crystal; space group; system; theory; off-center displacement of W [Å]
zinc-blende InP; F-43m; W on In's site, neutral, 1 unpaired electron; DFT-r2SCAN; 0.00